Simulation summary

[PBEsol on HSE06 geometries] 2H-AlN, complex formed by Hf incorporated on the Al sublattice and Hf incorporated on the Al sublattice, charge -1, spin 1/2, about Cs symmetry, nucleus: Al with 4 N at 1.77 to 1.90 Å, 3.32 Å from the atom with the most spin: ²⁷Al nuclear quadrupole coupling constant (NQCC) = -4.73 MHz, spin-up minus spin-down electron count in the atom's Voronoi cell = 0.009 electrons
[DD-PBE0 on HSE06 geometries] α-Al2O3 [#167], Mo incorporated on the Al sublattice, charge +1, spin 1, about C1 symmetry, nucleus: Al with 6 O at 1.85 to 1.97 Å, 3.28 Å from the atom with the most spin: ²⁷Al nuclear quadrupole coupling constant (NQCC) = 1.81 MHz, spin-up minus spin-down electron count in the atom's Voronoi cell = 0.005 electrons